First-principles data

* orthorhombic GaTa<sub>2</sub>Hf (Cmcm): DFT (r2SCAN) Drude plasma energy ħΩ_p 4.26 eV, Fermi-surface rms average of v<sub>F</sub> 3.91 ×10⁵ m/s, figure of merit ρ<sub>0λ</sub> 11.6 ×10⁻¹⁶ Ω m², lowest free-carrier plasma energy 2.77 eV, largest principal plasma frequency 5.62 eV, resistivity × MFP along the best axis 6.72 ×10⁻¹⁶ Ω m²
* triclinic FeCs<sub>2</sub>Br<sub>4</sub> (P-1): r2SCAN+U+rVV10 shifted to the HSE06 gap refractive index at 589 nm in a direction 26° from the b axis 1.76, principal index of refraction at λ = 589 nm with vibration direction 27° from c 1.77, 589 nm index of refraction with vibration direction approximately normal to (100) 1.77
* Zr2O (P-3m1): DFT (r2SCAN) average Bader charge of Zr 0.75 e, average Bader charge of O -1.51 e
* rhombohedral AlMg<sub>3</sub>Sr<sub>2</sub> (R-3m): DFT (r2SCAN) interband part of Im ε(ω) at a photon energy of 0.5 eV 86, interband part of Im ε(ω) at a photon energy of 0.75 eV 57, interband part of Im ε(ω) at a photon energy of 1 eV 34, interband part of Im ε(ω) at a photon energy of 1.25 eV 21, interband part of Im ε(ω) at a photon energy of 1.5 eV 16, interband part of Im ε(ω) at a photon energy of 2 eV 9.9
* orthorhombic Fe<sub>2</sub>RbSe<sub>3</sub> (Cmcm): r2SCAN+rVV10 modulus of rigidity (G) 12.9 GPa, tensile modulus 32.6 GPa, Poisson coefficient 0.26, ρ 4.64 g/cm^3, bulk modulus −V(∂P/∂V) 21.5 GPa, universal elastic anisotropy index 1.1
* tetragonal CuPd<sub>5</sub>Sb (P4/mmm): DFT (r2SCAN) interband part of Im ε(ω) at a photon energy of 3 eV 11, interband part of Im ε(ω) at a photon energy of 5 eV 4.7
* tetragonal Ga<sub>3</sub>Co (P4<sub>2</sub>/mnm): DFT (r2SCAN) interband part of Im ε(ω) at a photon energy of 3 eV 24, interband part of Im ε(ω) at a photon energy of 5 eV 12
* Rb3AcBi2Se6 (C2/m): r2SCAN+rVV10 shifted to the HSE06 gap calculated excess of the optical onset over the energy gap 0.27 eV, direct absorption onset at α = 10 μm⁻¹ 3.07 eV, α at 589 nm (direct transitions only) 0.00 per μm, maximum theoretical PV efficiency for a 0.5-micrometer-thick absorber (direct absorption only) 4.5 %